Simulation summary

crystalline IrTa/HfSiO4 interface by r²SCAN (remark: a learned potential made the glass; this method failed its lab check) → effective workfunction Φ_eff 4.745 eV
AlCo/SiO2 interface by r²SCAN (remark: a learned potential made the glass) → effective workfunction Φ_eff 4.093 eV, work function of the separated electrode 4.194 eV, unrelaxed W_sep 0.539 J/m^2
crystalline HfZr on amorphous Al2O3 with 7 O/nm² between them by r²SCAN (remark: a learned potential made the glass; this method failed its lab check) → effective workfunction Φ_eff 3.500 eV
OsW/Al2O3 interface by r²SCAN (remark: a learned potential made the glass; this method failed a lab check: effective work function on HfO₂) → effective workfunction Φ_eff 4.275 eV